At the r2SCAN+rVV10 level, SiO2 [P6222] (+3% biaxial strain in the (0001) plane) shows a computed band-gap energy of 5.98 eV. Experimentally, unstrained SiO2 (phase not stated) has a band gap of 9.0 eV (indirect).
According to HSE06@PBE, PbCd5S2Se4 [Cm] has a computed band-gap energy of 1.38 eV.
According to GGA-PBEsol, wurtzite AlAs [P63mc] (under uniaxial strain of -2.4% in the [11-20] direction) has a computed band-gap energy of 1.41 eV. Measurements on unstrained AlAs (cubic, F-43m) find a band gap of 2.16 eV (indirect).
At the HSE level, the calcium bismuth tin oxide CaBi2SnO6 [R-3] (-1.5% (0001) biaxial strain) shows a computed band-gap energy of 3.82 eV.
At the PBE0@PBE level, MgCdSTe [R3m] (-1% (11-20) biaxial strain) shows a computed band-gap energy of 2.13 eV.
According to GGA-PBEsol, the barium strontium hafnium oxide BaSrHf2O6 [P4/mmm] (-0.8% (110) biaxial strain) has a computed band-gap energy of 3.59 eV.
At the WC level, SiGe [P3m1] shows a computed band-gap energy of 0.29 eV. As measured, Si0.5Ge0.5 (alloy, amorphous) has an optical gap of 1.43 eV (film, hydrogenated a-Si,Ge:H, about 50 at.% Ge, magnetron sputtered, Tauc plot).
At the GGA-PBE level, CsCl-type CsI shows a computed band-gap energy of 3.67 eV. Measurements on it find a band gap of 6.37 eV.
According to PBE0@PBE, HgZn3S3Se [P3m1] has a computed band-gap energy of 1.68 eV.
At the GGA-PBEsol level, the La-Pd-Cu compound LaPdCu4 [R3m] (under 6 GPa) shows a computed band-gap energy of 0.00 eV.
According to rVV10, HfZr3CN3 [Amm2] has a computed band-gap energy of 0.00 eV.
At the r2SCAN+D3(BJ) level, the lanthanum yttrium oxide LaYO3 [P-3m1] (+1.6% (0001) biaxial strain) shows a computed band-gap energy of 4.31 eV.
According to GW (G₀W₀@PBE), the yttrium scandium tantalum oxide YScTa2O8 [P2] has a computed band-gap energy of 5.91 eV.
At the GGA-PBE level, the tungsten nitride WN2 [P63/mmc] (under uniaxial strain of +2.4% in the [0001] direction) shows a computed band-gap energy of 0.98 eV.
At the GGA-PBE level, GeC [R-3m] shows a computed band-gap energy of 0.63 eV.
According to r²SCAN, In3Al3N2As4 [P3m1] has a computed band-gap energy of 0.00 eV.
According to GW (G₀W₀@PBE), the hafnium titanium oxide HfTiO4 [I-4m2] has a computed band-gap energy of 4.01 eV. Measurements on HfTiO4 (orthorhombic, Pbcn) find an optical gap of 3.42 eV (nanostructure, nanocrystalline sputtered film, allowed indirect transition, optical transmission).
At the r2SCAN+D3(BJ) level, trigonal Se [P3221] (under 4 GPa) shows a computed band-gap energy of 0.55 eV. Measurements on Se (hexagonal, P3121) at ambient pressure find a band gap of 1.74 eV (300 K).
According to PBE0, the magnesium cadmium zinc telluride MgCd2ZnTe4 [Cm] has a computed band-gap energy of 2.58 eV.
At the GW (G₀W₀@PBE) level, the sodium nickel oxide Na2NiO2 [Immm] (under uniaxial strain of +3% in the [100] direction) shows a computed band-gap energy of 2.03 eV.
According to GW (G₀W₀@PBEsol), 3C-SiC [F-43m] has a computed band-gap energy of 2.24 eV. Measurements on it find a band gap of 2.39 eV (cubic, 300 K).
At the GGA-PBE level, C2GeSi5 [Cmm2] shows a computed band-gap energy of 0.00 eV.
At the HSE level, wurtzite GaAs [P63mc] shows a computed band-gap energy of 1.32 eV. As measured, GaAs (phase not stated) has a band gap of 1.42 eV (approximate, undoped).
According to HSE06@PBE, the tin magnesium oxide Sn5MgO6 [P4mm] (+1.5% (001) biaxial strain) has a computed band-gap energy of 1.17 eV.
According to HSEsol, the indium gallium telluride InGaTe2 [I222] (-4.5% (001) biaxial strain) has a computed band-gap energy of 0.33 eV.
According to HSE06@PBE, MgO [P42/mnm] has a computed band-gap energy of 5.05 eV. As measured, MgO (Fm-3m) has a band gap of 7.83 eV.
According to PBEsol0, Sr2GeMnO6 [P-3m1] (at 6 GPa) (remark: not the ground state) has a computed band-gap energy of 4.62 eV.
At the GGA-PBE level, an ultrathin sheet of NiOCl shows a computed band-gap energy of 0.00 eV.
At the DFT-LDA level, Mg2BeZnTe4 [R3m] shows a computed band-gap energy of 1.92 eV.
At the MS2 level, PbSi3C2Ge2 [Amm2] shows a computed band-gap energy of 0.00 eV.
According to HSE, the yttrium indium gallium oxide YIn2GaO6 [P-6m2] has a computed band-gap energy of 2.82 eV.
According to HSE, Sr2TlAsI2 [P-6m2] (+1.5% (0001) biaxial strain) has a computed band-gap energy of 0.82 eV.